Calculated properties

* α-cristobalite SiO2(101) terminated by 4.9 non-geminal single silanol groups per nm², reaction O-SiH3* + N2O → O-SiH2(OH)* + N2 (oxidant's insertion; following O-H* + SiH3(NiPr2) → O-SiH3* + HNiPr2; the grafted Si is bonded to one O of the surface), 1.63 nm² cell: HSE06-D3(BJ)//r²SCAN+rVV10 (remark: not checked against measurements) activation barrier (from the adsorbed state) 2.20 eV, transition-state energy (relative to the separated reactants) 1.92 eV, reverse barrier (from the adsorbed products) 6.24 eV, overall barrier (largest rise from any state to a later one, desorption included) 2.20 eV
* clean p(2×2)-reconstructed Si(100) surface with buckled dimers, etch step (*Si)2(*SiF)SiF → the surface without it + SiF2(g) (SiF2 leaving, with its neighbour's F; once the site has reacted with 1 F2), 1.18 nm² cell: HSE06-D3(BJ)//r²SCAN+rVV10 (remark: r2SCAN+rVV10 missed its lab check on barriers; for the first to leave a perfect terrace; it's only for a move to another site; its electronic state is in doubt; the saddle may be that of another motion) activation barrier 4.06 eV, reverse barrier (from an intermediate) 2.42 eV